Relaxed structures from a DFT study of a regular Si-O bond near the interface of HfO2 on Si(001)

They can include metastable forms and reference structures, such as a clean host or a free molecule. Learned potentials proposed many of the starting structures, and made any amorphous part.

A reaction's end (H6Hf39O90Si104), relaxed in HSE06:
239
Lattice="10.8885 0 0 0 10.8885 0 -0.3885 -0.5417 31.6355" pbc="T T T"
O 1.325 9.314 0.188
O 1.189 4.111 0.299
Si 7.636 8.368 0.382
Si 0.168 10.455 0.411
Si 5.368 10.7 0.439
Si 2.415 3.05 0.538
Si 5.834 4.945 0.734
Si 10.878 5.161 0.662
Si 2.393 8.191 0.706
Si 7.445 3.151 0.759
Si 1.249 1.285 1.678
Si 9.33 9.447 1.695
Si 6.544 1.305 1.863
Si 9.311 3.993 1.926
Si 3.981 4.069 1.933
Si 6.702 6.769 1.894
Si 3.936 9.474 1.881
Si 1.148 6.711 1.984
Si 10.733 2.565 3.14
Si 8.02 10.828 3.118
Si 2.556 -0.019 3.174
Si 5.285 8.088 3.226
Si 10.626 8.114 3.202
Si 5.218 2.62 3.289
Si 2.593 5.4 3.279
Si 8.054 5.435 3.287
Si 9.366 1.263 4.537
Si 1.196 3.968 4.528
Si 1.162 9.482 4.512
Si 6.672 9.468 4.527
Si 3.879 1.27 4.628
Si 6.635 4.024 4.566
Si 3.92 6.764 4.621
Si 9.385 6.756 4.649
Si 5.293 -0.093 5.912
Si 10.707 -0.082 5.917
Si 2.526 2.643 5.949
Si 8.009 2.642 5.894
Si 10.759 5.348 5.919
Si 5.274 5.369 5.944
Si 2.52 8.123 5.91
Si 7.986 8.107 5.938
Si 1.17 1.278 7.289
Si 6.648 1.276 7.27
Si 3.908 4.001 7.296
Si 9.371 3.997 7.257
Si 1.206 6.721 7.289
Si 6.633 6.737 7.292
Si 3.913 9.448 7.266
Si 9.36 9.441 7.288
Si 2.558 -0.081 8.616
Si 7.991 -0.103 8.636
Si 5.279 2.627 8.636
Si 10.71 2.646 8.637
Si 8.013 5.36 8.608
Si 5.247 8.077 8.638
Si 10.717 8.076 8.641
Si 2.558 5.362 8.66
Si 3.901 1.265 9.995
Si 9.368 1.252 9.967
Si 1.185 3.995 10.013
Si 6.66 4.002 9.967
Si 3.921 6.711 10.023
Si 9.353 6.708 9.994
Si 1.222 9.433 9.979
Si 6.602 9.434 10
Si -0.125 -0.077 11.317
Si 8.008 2.608 11.295
Si 5.292 5.328 11.348
Si 7.939 8.028 11.334
Si 5.238 -0.096 11.371
Si 2.546 2.616 11.365
Si 10.725 5.373 11.367
Si 2.556 8.08 11.37
Si 9.349 9.432 12.562
Si 6.594 1.328 12.665
Si 9.384 3.931 12.651
Si 3.927 3.971 12.702
Si 1.213 6.724 12.746
Si 1.212 1.252 12.761
Si 6.607 6.665 12.763
Si 3.902 9.417 12.769
Si 8.022 -0.057 13.858
Si 7.968 5.171 14.011
Si 10.636 8.111 13.984
Si 5.257 2.638 14.121
Si -0.098 2.698 14.086
Si 2.638 5.355 14.074
Si 5.231 8.03 14.145
Si 2.559 -0.106 14.164
Si 9.28 1.344 15.239
Si 9.406 6.51 15.215
Si 6.759 9.462 15.238
Si 1.112 9.402 15.436
Si 1.332 4.011 15.489
Si 3.974 1.224 15.551
Si 6.584 3.996 15.561
Si 3.896 6.66 15.613
Si 7.79 7.708 16.34
Si 10.502 -0.06 16.58
Si 0.283 5.77 16.641
Si 1.931 7.54 16.615
Si 5.593 -0.063 16.744
Si 7.696 2.282 16.719
Si 2.956 2.92 16.881
Si 5.179 5.226 17.105
O 6.426 7.31 17.123
H 9.137 8.877 17.24
O 6.668 1.087 17.265
O 9.348 9.857 17.312
O 4.087 3.979 17.47
H 8.728 7.794 17.523
H 8.391 2.825 17.911
O -0.187 0.715 18.012
H 2.117 7.908 18.039
O 5.013 9.907 17.988
O -0.105 5.393 18.163
O 2.41 2.381 18.326
O 5.672 5.608 18.634
Hf 5.93 8.015 19.007
O 7.699 9.005 19.258
Hf 9.2 10.352 19.351
Hf 1.024 1.489 19.492
O 3.915 7.943 19.583
O 1.676 10.367 19.556
Hf 3.685 10.065 19.737
O 8.544 6.195 19.821
O 8.065 1.003 19.905
O 10.611 2.927 19.869
O 4.324 1.117 19.957
Hf 10.097 4.921 19.965
O 5.966 3.039 20.099
Hf 3.936 3.227 20.241
O 10.082 8.829 20.301
O 2.495 4.633 20.505
Hf 6.808 4.992 20.458
O 5.499 9.794 20.643
O 8.503 3.835 20.659
O 6.496 7.181 20.719
O 10.488 0.459 20.791
Hf 6.233 0.983 20.807
O 2.117 2.057 21.111
O 4.817 5.109 21.119
Hf 8.363 7.899 21.136
Hf 3.34 6.667 21.16
Hf 9.219 2.086 21.416
O 0.345 5.345 21.54
Hf 0.856 9.643 21.481
O 1.523 7.71 21.572
O 2.947 10.133 21.649
O 7.701 9.914 21.817
O 7.323 1.989 22.232
O 4.063 2.933 22.271
Hf 1.651 3.88 22.302
O 4.418 7.737 22.341
O 9.14 6.434 22.393
O 6.907 4.979 22.525
O -0.23 2.903 22.603
O 5.241 0.523 22.664
Hf 5.711 9.166 22.749
Hf 3.193 0.931 22.767
O 3.031 5.503 22.949
O 10.231 8.803 22.867
Hf 0.163 6.833 22.997
O 7.42 8.019 23.222
O 1.097 -0.166 23.262
Hf 5.013 4.586 23.25
O 9.258 0.816 23.398
O 2.043 2.331 23.7
Hf 8.64 9.81 23.701
Hf 7.848 6.069 24.016
Hf 0.221 1.542 24.106
Hf 6.776 1.534 24.131
O 0.867 5.11 24.069
O 1.639 7.793 24.35
O 6.721 10.399 24.375
O 3.303 -0.19 24.52
O 5.928 3.278 24.461
O 5.752 6.049 24.526
O 9.933 6.703 24.831
O 4.992 8.655 24.766
Hf 2.612 6.062 24.963
O 3.67 4.323 25.101
O 8.553 4.472 25.235
Hf 1.659 9.637 25.274
O 5.162 1.35 25.642
O 0.266 2.918 25.564
O 8.879 9.663 25.698
O 0.731 0.456 25.803
O 8.004 1.56 25.779
Hf 10.524 4.858 25.777
O 7.667 7.107 25.835
Hf 4.764 10.307 25.93
Hf 5.695 7.308 26.106
Hf 4.422 3.057 26.38
O 3.674 6.893 26.495
O 1.421 5.728 26.561
Hf 9.424 7.824 26.567
O 0.354 8.769 26.737
O 3.046 9.543 26.803
Hf 7.828 3.331 26.88
O 5.969 4.225 26.921
O 6.24 9.239 27.057
Hf 8.035 -0.097 27.321
O 2.547 2.737 27.342
Hf 0.508 1.874 27.373
O 9.803 3.437 27.377
O 9.909 6.043 27.515
O 9.842 0.543 27.878
O 4.512 0.336 27.976
O 7.125 1.73 28.041
Hf 2.373 6.712 28.135
O 6.137 6.767 28.116
O 8.916 8.949 28.209
O 1.451 0.26 28.565
O 3.71 5.32 28.682
Hf -0.052 9.764 28.69
O 4.763 2.976 28.774
O 7.847 4.36 28.757
Hf 3.133 9.969 28.838
Hf 5.88 4.921 28.901
Hf 10.135 4.676 29.029
O 1.655 8.5 29.005
O 0.571 3.025 29.09
O 6.953 -0.419 29.199
Hf 2.55 3.649 29.157
O 1.24 5.405 29.191
O 4.379 8.458 29.233
Hf 6.363 8.51 29.184
Hf 5.663 1.192 29.292
O 7.477 7.361 30.488
O 10.237 10.234 30.532
O 4.446 -0.028 30.666
O 2.788 2.442 30.741
O 5.37 4.837 30.816
H 7.265 2.267 30.916
O 9.802 5.115 30.93
H 2.651 6.976 31.182
O 6.093 9.012 31.589
